Simulation summary

## Ca3Hf2O7 (Cmc21)
Boltzmann equation in r²SCAN results
share of the lattice thermal conductivity that is tunnelling between modes at 300 K by the Boltzmann equation in r2SCAN: 15.02 %
ratio of the best direction's lattice thermal conductivity to the worst's at 300 K by the Boltzmann equation in r2SCAN: 1.26
lattice thermal conductivity in its worst direction at 300 K by the Boltzmann equation in r2SCAN: 3.33 W/(m K)
mean width of the phonons, as a share of their frequency, at 300 K by the Boltzmann equation in r2SCAN: 2.23 %
mean lattice thermal conductivity at 300 K by the Boltzmann equation in r2SCAN: 3.87 W/(m K)
mean lattice thermal conductivity in r2SCAN at 300 K in grains of 20 nm: 1.99 W/(m K)

## SrCa2CdO4 (Cmmm)
r2SCAN meta-GGA results
calculated band gap: 3.14 eV

## ScCu2 (I4/mmm), (103) surface plane
r2SCAN meta-GGA results
work function: 3.87 eV

## SbCl5 (P63/mmc), (21-31) surface
r²SCAN+rVV10 results
surface energy: 0.09 J/m²

## Mg30NbVO32 (P4/mmm)
r²SCAN+U results
density: 3.80 g/cm³
energy above competing phases: 50 meV/atom

## FeCo5Al4 (R-3m)
r2SCAN meta-GGA results
volume: 11.4 Å³ per atom

## manganese(II) arsenate (I-4), temperature: 300
Boltzmann equation in PET-OMat, on a structure that the potential relaxed and DFT didn't results
remark: without scattering by spins
mean lattice thermal conductivity at 300 K by the Boltzmann equation in a learned potential: 1.57 W/(m K)
lattice thermal conductivity in its best direction at 300 K by the Boltzmann equation in a learned potential: 1.80 W/(m K)
lattice thermal conductivity in its worst direction at 300 K by the Boltzmann equation in a learned potential: 1.11 W/(m K)
ratio of the best direction's lattice thermal conductivity to the worst's at 300 K by the Boltzmann equation in a learned potential: 1.61
mean lattice thermal conductivity with one isotope of each element at 300 K by the Boltzmann equation in a learned potential: 1.57 W/(m K)
lattice thermal conductivity along a at 300 K by the Boltzmann equation in a learned potential: 1.80 W/(m K)

## lithium tellurate (P4122)
r²SCANh results
energy of formation: -1.67 eV per atom

## Y3Ni4Zn2 (Amm2), element: Zn
PBEsol, harmonic results
root-mean-square displacement of Zn along one axis at 298 K by PBEsol: 0.094 Å

## Ca2AlPN4 (P21/m)
r2SCAN meta-GGA results
lattice thermal conductivity in its best direction at 300 K by the Boltzmann equation in r2SCAN: 16.70 W/(m K)

## Hf3CSb (Cmcm)
PBEsol with the coupling to phonons results
Sommerfeld coefficient γ: 6.18 mJ/(mol K²)

## Ba2CuSn3 (Fmmm), (111) surface plane
r²SCAN+rVV10 results
surface energy: 0.69 J/m²

## ScZr3N4 (Pm-3m)
r2SCAN meta-GGA results
energy of formation: -2.03 eV per atom

## Cu2BeSnS4 (I-4)
r2SCAN meta-GGA results
shear modulus: 38 GPa
Young's modulus: 98 GPa

## Zn2SeS (P-4m2)
r2SCAN meta-GGA results
shear modulus: 33 GPa
Young's modulus: 85 GPa

## Ta7Fe6 (R-3m)
r2SCAN meta-GGA results
ratio of the second-greatest to the greatest of the three principal plasma energies: 1
share of sunlight that a flat surface absorbs: 37 %
transmittance of daylight through a film 10 nm thick: 16 %
plasmonic quality −ε1/ε2 at 633 nm: 0.02
reflectance at 633 nm: 61 %
contrast of the reflectance between polarisations at 633 nm: 3 points

## K2TeSe3 (P21/c)
r²SCAN+rVV10 results
calculated least direct gap: 2.08 eV

## Zr4AlN2 (P63/mmc)
r2SCAN meta-GGA results
energy above competing phases: 80 meV/atom
cohesive energy: 6.39 eV/atom
states at Fermi level: 0.57 per eV per atom

## ZrSb (Cmcm)
r2SCAN meta-GGA results
width of the hyperbolic range of photon energy: 0.00 eV
chroma C*: 3
lightness L*: 75
redness a*: 0.00
yellowness b*: 3
least plasma energy over polarisations: 2.11 eV

## Ti4Al2ON (P-3m1), (10-11) surface plane
r2SCAN meta-GGA results
work function: 4.01 eV

## InAlN2 (Pna21)
r2SCAN meta-GGA results
electronic permittivity: 5.49
lowest optical vibration at Γ: 110 cm⁻¹
highest vibration at Γ, with the longitudinal shift: 801 cm⁻¹
mean frequency of the polar vibrations: 426 cm⁻¹

## CuCdVO4 (Cmcm), (100) surface plane
r²SCAN+U results
surface energy: 0.70 J/m²

## AgCdInS3 (C2221)
HSE06 hybrid DFT results
calculated band gap: 1.64 eV

## GaAl7O12 (R-3)
r²SCAN+rVV10 results
volume: 8.6 Å³ per atom

## AgAl3As2Te2 (P-4m2)
r²SCAN+rVV10 results
energy of formation: -0.47 eV per atom

## Cu2CdGeSe3S (Cm)
HSE06 hybrid DFT results
calculated band gap: 1.02 eV

## Ta12MoO33 (C2)
Slack's formula on r²SCAN's elastic constants results
lattice thermal conductivity at 300 K by Slack's formula: 2.9 W/(m K)

## La2Te (I4/mmm)
r2SCAN meta-GGA results
width of the hyperbolic range of photon energy: 0.00 eV
chroma C*: 19
lightness L*: 78
redness a*: -3
yellowness b*: 19
least plasma energy over polarisations: 2.10 eV

## LiThHg2 (Fm-3m)
r2SCAN meta-GGA results
energy of formation: -0.35 eV per atom

## CaSc4Si3O13 (P63), temperature: 300, mass of: Sc, mass: 138.9
Boltzmann equation in r²SCAN, with Sc's mass set to 138.9 results
share of the lattice thermal conductivity that is tunnelling between modes at 300 K by the Boltzmann equation in r2SCAN, with one element's mass changed: 18.48 %
share of the heat-carrying phonons' scattering that is by four-phonon collisions at 300 K by the Boltzmann equation in r2SCAN, with one element's mass changed: 6.0 %
free path beyond which half of the heat is carried at 300 K by the Boltzmann equation in r2SCAN, with one element's mass changed: 49.3 nm
lattice thermal conductivity along a at 300 K by the Boltzmann equation in r2SCAN, with one element's mass changed: 2.49 W/(m K)
lattice thermal conductivity along b at 300 K by the Boltzmann equation in r2SCAN, with one element's mass changed: 2.49 W/(m K)
lattice thermal conductivity along c at 300 K by the Boltzmann equation in r2SCAN, with one element's mass changed: 3.86 W/(m K)

## Ag3ZnIn (P-1)
r2SCAN meta-GGA results
phonon-limited resistivity at 300 K along the best direction in r2SCAN: 7.64 μΩ cm

## HgMn2Te4 (Fd-3m), (311) surface plane
r2SCAN meta-GGA results
surface energy: 0.30 J/m²